formula	system	functional	remark	ΔE_ZPE‡ (forward, H) [eV]	forward-barrier shift from zero-point motion with deuterium [eV]	ZPVE correction to the reverse reaction barrier with H [eV]	ZPVE correction to the reverse reaction barrier with D [eV]	zero-point energy of the products minus that of the reactants, with hydrogen [eV]	difference in zero-point energy between products and reactants, with deuterium [eV]
oxygen vacancy near the a-ZrO₂/a-Al₂O₃ interface	1.8 Å into the amorphous ZrO2 from interface 1, total charge 0, reaction: the O vacancy + H2 → 2 H on its cations	r²SCAN	one path at one site in one model; only H's modes are counted; not checked against measurements	-0.083	-0.059	-0.046	-0.032	-0.038	-0.027